{"formula": "AgZn2AlTe4", "sg": "I-42m, No. 121", "xc": "Boltzmann equation in r2SCAN+rVV10", "share of the lattice thermal conductivity that is tunnelling between modes at 300 K by the Boltzmann equation in r2SCAN [%]": 2.00, "ratio of the best direction's lattice thermal conductivity to the worst's at 300 K by the Boltzmann equation in r2SCAN": 1.15, "lattice thermal conductivity in its worst direction at 300 K by the Boltzmann equation in r2SCAN [W/(m K)]": 4.08, "mean width of the phonons, as a share of their frequency, at 300 K by the Boltzmann equation in r2SCAN [%]": 1.40, "mean lattice thermal conductivity in r2SCAN with dispersion forces at 300 K [W/(m K)]": 4.5}
{"formula": "ordered Hg0.5Zn0.5Te0.25S0.75", "sg": "C2, No. 5", "xc": "Boltzmann equation in r2SCAN+rVV10", "share of the lattice thermal conductivity that is tunnelling between modes at 300 K by the Boltzmann equation in r2SCAN [%]": 12.76, "ratio of the best direction's lattice thermal conductivity to the worst's at 300 K by the Boltzmann equation in r2SCAN": 1.11, "lattice thermal conductivity in its worst direction at 300 K by the Boltzmann equation in r2SCAN [W/(m K)]": 0.70, "mean width of the phonons, as a share of their frequency, at 300 K by the Boltzmann equation in r2SCAN [%]": 4.48, "mean lattice thermal conductivity at 300 K by the Boltzmann equation in r2SCAN [W/(m K)]": 0.75}
{"formula": "SrZn2N2", "sg": "P-3m1", "xc": "Boltzmann equation in r2SCAN", "share of the lattice thermal conductivity that is tunnelling between modes at 300 K by the Boltzmann equation in r2SCAN [%]": 2.77, "ratio of the best direction's lattice thermal conductivity to the worst's at 300 K by the Boltzmann equation in r2SCAN": 1.06, "lattice thermal conductivity in its worst direction at 300 K by the Boltzmann equation in r2SCAN [W/(m K)]": 8.43, "mean width of the phonons, as a share of their frequency, at 300 K by the Boltzmann equation in r2SCAN [%]": 3.22, "mean lattice thermal conductivity at 300 K by the Boltzmann equation in r2SCAN [W/(m K)]": 8.59}
{"formula": "CuAlSeS", "sg": "I212121", "xc": "Boltzmann equation in r2SCAN", "share of the lattice thermal conductivity that is tunnelling between modes at 300 K by the Boltzmann equation in r2SCAN [%]": 2.36, "ratio of the best direction's lattice thermal conductivity to the worst's at 300 K by the Boltzmann equation in r2SCAN": 1.05, "lattice thermal conductivity in r2SCAN at 300 K in the worst direction [W/(m K)]": 5.03, "mean width of the phonons, as a share of their frequency, at 300 K by the Boltzmann equation in r2SCAN [%]": 2.72, "mean lattice thermal conductivity at 300 K by the Boltzmann equation in r2SCAN [W/(m K)]": 5.16}
{"formula": "Hf3PtN", "sg": "Cmcm, No. 63", "xc": "Boltzmann equation in r2SCAN", "share of the lattice thermal conductivity that is tunnelling between modes at 300 K by the Boltzmann equation in r2SCAN [%]": 1.82, "mean width of the phonons, as a share of their frequency, at 300 K by the Boltzmann equation in r2SCAN [%]": 0.77}
{"formula": "pyrite-type CdSe2", "sg": "Pa-3, No. 205", "xc": "Boltzmann equation in r2SCAN+rVV10", "share of the lattice thermal conductivity that is tunnelling between modes at 300 K by the Boltzmann equation in r2SCAN [%]": 13.01, "ratio of the best direction's lattice thermal conductivity to the worst's at 300 K by the Boltzmann equation in r2SCAN": 1.00, "lattice thermal conductivity in its worst direction at 300 K by the Boltzmann equation in r2SCAN [W/(m K)]": 1.71, "mean width of the phonons, as a share of their frequency, at 300 K by the Boltzmann equation in r2SCAN [%]": 4.30, "mean lattice thermal conductivity in r2SCAN with dispersion forces at 300 K [W/(m K)]": 1.71}
{"formula": "ordered ZnTe0.8Se0.2", "sg": "Imm2, No. 44", "xc": "Boltzmann equation in r2SCAN+rVV10", "share of the lattice thermal conductivity that is tunnelling between modes at 300 K by the Boltzmann equation in r2SCAN [%]": 1.93, "ratio of the best direction's lattice thermal conductivity to the worst's at 300 K by the Boltzmann equation in r2SCAN": 1.18, "lattice thermal conductivity in its worst direction at 300 K by the Boltzmann equation in r2SCAN [W/(m K)]": 10.32, "mean width of the phonons, as a share of their frequency, at 300 K by the Boltzmann equation in r2SCAN [%]": 1.01, "mean lattice thermal conductivity in r2SCAN with dispersion forces at 300 K [W/(m K)]": 11.27}
{"formula": "MgAl2GeN4", "sg": "I-42m", "xc": "Boltzmann equation in r2SCAN", "share of the lattice thermal conductivity that is tunnelling between modes at 300 K by the Boltzmann equation in r2SCAN [%]": 0.00, "ratio of the best direction's lattice thermal conductivity to the worst's at 300 K by the Boltzmann equation in r2SCAN": 1.04, "lattice thermal conductivity in its worst direction at 300 K by the Boltzmann equation in r2SCAN [W/(m K)]": 89.98, "mean width of the phonons, as a share of their frequency, in r2SCAN at 300 K [%]": 0.3, "mean lattice thermal conductivity at 300 K by the Boltzmann equation in r2SCAN [W/(m K)]": 92.38}
{"formula": "HoCrO3", "sg": "Pnma", "xc": "Boltzmann equation in r2SCAN", "share of the lattice thermal conductivity that is tunnelling between modes at 300 K by the Boltzmann equation in r2SCAN [%]": 3.62, "mean width of the phonons, as a share of their frequency, at 300 K by the Boltzmann equation in r2SCAN [%]": 1.43}
{"formula": "Cs2Pd3Se4", "sg": "Fmmm, No. 69", "xc": "Boltzmann equation in r2SCAN", "share of the lattice thermal conductivity that is tunnelling between modes at 300 K by the Boltzmann equation in r2SCAN [%]": 3.94, "ratio of the lattice thermal conductivity in r2SCAN at 300 K in the best direction to that in the worst": 7.23, "lattice thermal conductivity in r2SCAN at 300 K in the worst direction [W/(m K)]": 0.31, "mean width of the phonons, as a share of their frequency, in r2SCAN at 300 K [%]": 1.5, "mean lattice thermal conductivity at 300 K by the Boltzmann equation in r2SCAN [W/(m K)]": 1.54}
{"formula": "InAsO4 (indium arsenate)", "sg": "Cmcm, No. 63", "xc": "Boltzmann equation in r2SCAN", "share of the lattice thermal conductivity that is tunnelling between modes at 300 K by the Boltzmann equation in r2SCAN [%]": 2.39, "ratio of the best direction's lattice thermal conductivity to the worst's at 300 K by the Boltzmann equation in r2SCAN": 1.83, "lattice thermal conductivity in its worst direction at 300 K by the Boltzmann equation in r2SCAN [W/(m K)]": 7.16, "mean width of the phonons, as a share of their frequency, at 300 K by the Boltzmann equation in r2SCAN [%]": 1.71, "mean lattice thermal conductivity in r2SCAN at 300 K [W/(m K)]": 10.0}
{"formula": "Cd2GeTe4", "sg": "I-4", "xc": "Boltzmann equation in r2SCAN+rVV10", "share of the lattice thermal conductivity that is tunnelling between modes at 300 K by the Boltzmann equation in r2SCAN [%]": 1.56, "ratio of the best direction's lattice thermal conductivity to the worst's at 300 K by the Boltzmann equation in r2SCAN": 1.82, "lattice thermal conductivity in its worst direction at 300 K by the Boltzmann equation in r2SCAN [W/(m K)]": 1.73, "mean width of the phonons, as a share of their frequency, at 300 K by the Boltzmann equation in r2SCAN [%]": 1.24, "mean lattice thermal conductivity in r2SCAN with dispersion forces at 300 K [W/(m K)]": 2.68}
{"formula": "Lu3GaO6", "sg": "R-3, No. 148", "xc": "Boltzmann equation in r2SCAN", "share of the lattice thermal conductivity that is tunnelling between modes at 300 K by the Boltzmann equation in r2SCAN [%]": 4.35, "ratio of the best direction's lattice thermal conductivity to the worst's at 300 K by the Boltzmann equation in r2SCAN": 1.18, "lattice thermal conductivity in r2SCAN at 300 K in the worst direction [W/(m K)]": 9.70, "mean width of the phonons, as a share of their frequency, at 300 K by the Boltzmann equation in r2SCAN [%]": 1.86, "mean lattice thermal conductivity at 300 K by the Boltzmann equation in r2SCAN [W/(m K)]": 10.90}
{"formula": "Sc4Al4O11", "sg": "P1, No. 1", "xc": "Boltzmann equation in r2SCAN", "share of the lattice thermal conductivity that is tunnelling between modes at 300 K by the Boltzmann equation in r2SCAN [%]": 7.21, "ratio of the best direction's lattice thermal conductivity to the worst's at 300 K by the Boltzmann equation in r2SCAN": 1.17, "lattice thermal conductivity in its worst direction at 300 K by the Boltzmann equation in r2SCAN [W/(m K)]": 8.72, "mean width of the phonons, as a share of their frequency, at 300 K by the Boltzmann equation in r2SCAN [%]": 1.27, "mean lattice thermal conductivity at 300 K by the Boltzmann equation in r2SCAN [W/(m K)]": 9.28}
{"formula": "YMoN2", "sg": "Pnma", "xc": "Boltzmann equation in r2SCAN", "share of the lattice thermal conductivity that is tunnelling between modes at 300 K by the Boltzmann equation in r2SCAN [%]": 0.94, "mean width of the phonons, as a share of their frequency, in r2SCAN at 300 K [%]": 0.5}
{"formula": "Mg3ZnSe4", "sg": "P-43m", "xc": "Boltzmann equation in r2SCAN+rVV10", "share of the lattice thermal conductivity that is tunnelling between modes at 300 K by the Boltzmann equation in r2SCAN [%]": 1.02, "ratio of the best direction's lattice thermal conductivity to the worst's at 300 K by the Boltzmann equation in r2SCAN": 1.00, "lattice thermal conductivity in its worst direction at 300 K by the Boltzmann equation in r2SCAN [W/(m K)]": 15.57, "mean width of the phonons, as a share of their frequency, in r2SCAN with dispersion forces at 300 K [%]": 0.7, "mean lattice thermal conductivity at 300 K by the Boltzmann equation in r2SCAN [W/(m K)]": 15.57}
{"formula": "WMo2O6", "sg": "P4_2/mnm, No. 136", "xc": "Boltzmann equation in r2SCAN", "share of the lattice thermal conductivity that is tunnelling between modes at 300 K by the Boltzmann equation in r2SCAN [%]": 8.52, "mean width of the phonons, as a share of their frequency, at 300 K by the Boltzmann equation in r2SCAN [%]": 2.79}
{"formula": "LuTiSbO6", "sg": "P312, No. 149", "xc": "Boltzmann equation in r2SCAN", "share of the lattice thermal conductivity that is tunnelling between modes at 300 K by the Boltzmann equation in r2SCAN [%]": 2.48, "ratio of the lattice thermal conductivity in r2SCAN at 300 K in the best direction to that in the worst": 1.13, "lattice thermal conductivity in r2SCAN at 300 K in the worst direction [W/(m K)]": 8.04, "mean width of the phonons, as a share of their frequency, in r2SCAN at 300 K [%]": 1.6, "mean lattice thermal conductivity at 300 K by the Boltzmann equation in r2SCAN [W/(m K)]": 8.75}
{"formula": "SiSeS", "sg": "P2_1/c, No. 14", "xc": "Boltzmann equation in r2SCAN+rVV10", "share of the lattice thermal conductivity that is tunnelling between modes at 300 K by the Boltzmann equation in r2SCAN [%]": 2.00, "ratio of the lattice thermal conductivity in r2SCAN with dispersion forces at 300 K in the best direction to that in the worst": 6.9, "lattice thermal conductivity in its worst direction at 300 K by the Boltzmann equation in r2SCAN [W/(m K)]": 0.87, "mean width of the phonons, as a share of their frequency, in r2SCAN with dispersion forces at 300 K [%]": 1.0, "mean lattice thermal conductivity at 300 K by the Boltzmann equation in r2SCAN [W/(m K)]": 3.27}
{"formula": "orthorhombic magnesium germanium nitride", "xc": "Boltzmann equation in r2SCAN", "share of the lattice thermal conductivity that is tunnelling between modes at 300 K by the Boltzmann equation in r2SCAN [%]": 0.40, "ratio of the best direction's lattice thermal conductivity to the worst's at 300 K by the Boltzmann equation in r2SCAN": 1.08, "lattice thermal conductivity in r2SCAN at 300 K in the worst direction [W/(m K)]": 62.6, "mean width of the phonons, as a share of their frequency, at 300 K by the Boltzmann equation in r2SCAN [%]": 0.41, "mean lattice thermal conductivity at 300 K by the Boltzmann equation in r2SCAN [W/(m K)]": 65.40}
{"formula": "scheelite-type BaMoO4", "sg": "I41/a", "xc": "Boltzmann equation in r2SCAN", "share of the lattice thermal conductivity that is tunnelling between modes at 300 K by the Boltzmann equation in r2SCAN [%]": 8.97, "ratio of the best direction's lattice thermal conductivity to the worst's at 300 K by the Boltzmann equation in r2SCAN": 1.24, "lattice thermal conductivity in its worst direction at 300 K by the Boltzmann equation in r2SCAN [W/(m K)]": 2.22, "mean width of the phonons, as a share of their frequency, at 300 K by the Boltzmann equation in r2SCAN [%]": 2.38, "mean lattice thermal conductivity in r2SCAN at 300 K [W/(m K)]": 2.57}
{"formula": "hexagonal perovskite Ba5Ta4O15", "xc": "Boltzmann equation in r2SCAN", "share of the lattice thermal conductivity that is tunnelling between modes at 300 K by the Boltzmann equation in r2SCAN [%]": 13.46, "ratio of the best direction's lattice thermal conductivity to the worst's at 300 K by the Boltzmann equation in r2SCAN": 1.62, "lattice thermal conductivity in its worst direction at 300 K by the Boltzmann equation in r2SCAN [W/(m K)]": 2.39, "mean width of the phonons, as a share of their frequency, at 300 K by the Boltzmann equation in r2SCAN [%]": 1.94, "mean lattice thermal conductivity at 300 K by the Boltzmann equation in r2SCAN [W/(m K)]": 3.38, "mean lattice thermal conductivity in r2SCAN at 300 K in grains of 20 nm [W/(m K)]": 2.02}
{"formula": "SrY2S4", "sg": "Pnma", "xc": "Boltzmann equation in r2SCAN", "share of the lattice thermal conductivity that is tunnelling between modes at 300 K by the Boltzmann equation in r2SCAN [%]": 10.00, "ratio of the best direction's lattice thermal conductivity to the worst's at 300 K by the Boltzmann equation in r2SCAN": 2.70, "lattice thermal conductivity in its worst direction at 300 K by the Boltzmann equation in r2SCAN [W/(m K)]": 1.47, "mean width of the phonons, as a share of their frequency, at 300 K by the Boltzmann equation in r2SCAN [%]": 1.90, "mean lattice thermal conductivity in r2SCAN at 300 K [W/(m K)]": 2.5}
{"formula": "Ga2SnTe", "sg": "I-42d, No. 122", "xc": "Boltzmann equation in r2SCAN", "share of the lattice thermal conductivity that is tunnelling between modes at 300 K by the Boltzmann equation in r2SCAN [%]": 1.45, "ratio of the best direction's lattice thermal conductivity to the worst's at 300 K by the Boltzmann equation in r2SCAN": 1.12, "lattice thermal conductivity in its worst direction at 300 K by the Boltzmann equation in r2SCAN [W/(m K)]": 8.24, "mean width of the phonons, as a share of their frequency, at 300 K by the Boltzmann equation in r2SCAN [%]": 1.13, "mean lattice thermal conductivity at 300 K by the Boltzmann equation in r2SCAN [W/(m K)]": 8.90}
{"formula": "chalcopyrite silver gallium telluride", "xc": "Boltzmann equation in r2SCAN+rVV10", "share of the lattice thermal conductivity that is tunnelling between modes at 300 K by the Boltzmann equation in r2SCAN [%]": 5.75, "ratio of the best direction's lattice thermal conductivity to the worst's at 300 K by the Boltzmann equation in r2SCAN": 1.04, "lattice thermal conductivity in its worst direction at 300 K by the Boltzmann equation in r2SCAN [W/(m K)]": 1.53, "mean width of the phonons, as a share of their frequency, at 300 K by the Boltzmann equation in r2SCAN [%]": 3.32, "mean lattice thermal conductivity in r2SCAN with dispersion forces at 300 K [W/(m K)]": 1.57, "experimental value": "thermal conductivity 1 W/(m K) (chalcopyrite, 300 K)"}
{"formula": "MnScGaS4", "sg": "Pnma, No. 62", "xc": "Boltzmann equation in r2SCAN", "share of the lattice thermal conductivity that is tunnelling between modes at 300 K by the Boltzmann equation in r2SCAN [%]": 11.00, "mean width of the phonons, as a share of their frequency, at 300 K by the Boltzmann equation in r2SCAN [%]": 2.60}
{"formula": "inverse spinel Zn2SnO4", "sg": "Imma", "xc": "Boltzmann equation in r2SCAN", "share of the lattice thermal conductivity that is tunnelling between modes at 300 K by the Boltzmann equation in r2SCAN [%]": 3.25, "ratio of the lattice thermal conductivity in r2SCAN at 300 K in the best direction to that in the worst": 1.31, "lattice thermal conductivity in r2SCAN at 300 K in the worst direction [W/(m K)]": 11.42, "mean width of the phonons, as a share of their frequency, in r2SCAN at 300 K [%]": 2.2, "mean lattice thermal conductivity at 300 K by the Boltzmann equation in r2SCAN [W/(m K)]": 12.81}
{"formula": "Zn3InAlO6", "sg": "R3m", "xc": "Boltzmann equation in r2SCAN", "share of the lattice thermal conductivity that is tunnelling between modes at 300 K by the Boltzmann equation in r2SCAN [%]": 0.89, "ratio of the lattice thermal conductivity in r2SCAN at 300 K in the best direction to that in the worst": 2.04, "lattice thermal conductivity in r2SCAN at 300 K in the worst direction [W/(m K)]": 15.01, "mean width of the phonons, as a share of their frequency, in r2SCAN at 300 K [%]": 1.0, "mean lattice thermal conductivity at 300 K by the Boltzmann equation in r2SCAN [W/(m K)]": 25.37}
{"formula": "CdAlSbTe", "sg": "R3m, No. 160", "xc": "Boltzmann equation in r2SCAN", "share of the lattice thermal conductivity that is tunnelling between modes at 300 K by the Boltzmann equation in r2SCAN [%]": 0.50, "ratio of the best direction's lattice thermal conductivity to the worst's at 300 K by the Boltzmann equation in r2SCAN": 1.40, "lattice thermal conductivity in its worst direction at 300 K by the Boltzmann equation in r2SCAN [W/(m K)]": 7.02, "mean width of the phonons, as a share of their frequency, at 300 K by the Boltzmann equation in r2SCAN [%]": 0.86, "mean lattice thermal conductivity at 300 K by the Boltzmann equation in r2SCAN [W/(m K)]": 8.89, "mean lattice thermal conductivity in r2SCAN at 300 K in grains of 20 nm [W/(m K)]": 2.38}
{"formula": "SrBiO2Cl", "sg": "Cmcm, No. 63", "xc": "Boltzmann equation in r2SCAN+rVV10", "share of the lattice thermal conductivity that is tunnelling between modes at 300 K by the Boltzmann equation in r2SCAN [%]": 4.01, "ratio of the best direction's lattice thermal conductivity to the worst's at 300 K by the Boltzmann equation in r2SCAN": 4.68, "lattice thermal conductivity in its worst direction at 300 K by the Boltzmann equation in r2SCAN [W/(m K)]": 1.34, "mean width of the phonons, as a share of their frequency, at 300 K by the Boltzmann equation in r2SCAN [%]": 2.26, "mean lattice thermal conductivity at 300 K by the Boltzmann equation in r2SCAN [W/(m K)]": 3.86}
{"formula": "Ag2MgSiTe4", "sg": "I-42m, No. 121", "xc": "Boltzmann equation in r2SCAN+rVV10", "share of the lattice thermal conductivity that is tunnelling between modes at 300 K by the Boltzmann equation in r2SCAN [%]": 10.00, "ratio of the best direction's lattice thermal conductivity to the worst's at 300 K by the Boltzmann equation in r2SCAN": 1.53, "lattice thermal conductivity in its worst direction at 300 K by the Boltzmann equation in r2SCAN [W/(m K)]": 0.73, "mean width of the phonons, as a share of their frequency, at 300 K by the Boltzmann equation in r2SCAN [%]": 4.30, "mean lattice thermal conductivity at 300 K by the Boltzmann equation in r2SCAN [W/(m K)]": 0.98}
{"formula": "YInO3", "sg": "P63cm", "xc": "Boltzmann equation in r2SCAN", "share of the lattice thermal conductivity that is tunnelling between modes at 300 K by the Boltzmann equation in r2SCAN [%]": 4.37, "ratio of the best direction's lattice thermal conductivity to the worst's at 300 K by the Boltzmann equation in r2SCAN": 1.10, "lattice thermal conductivity in its worst direction at 300 K by the Boltzmann equation in r2SCAN [W/(m K)]": 12.12, "mean width of the phonons, as a share of their frequency, at 300 K by the Boltzmann equation in r2SCAN [%]": 1.76, "mean lattice thermal conductivity in r2SCAN at 300 K [W/(m K)]": 12.5}